cadmoselite (CdSe), Ge_{Se} defect by DD-RSH-CAM => shortest Ge–Se bond length, q = +4 2.53 Å, off-center distance of the Ge dopant, charge state +4 2.23 Å, shortest Ge–Se bond length, q = +2 2.51 Å, off-center distance of the Ge dopant, charge state +2 1.98 Å, shortest Ge–Cd bond length, q = 0 2.61 Å, off-center distance of the Ge dopant, charge state 0 0.07 Å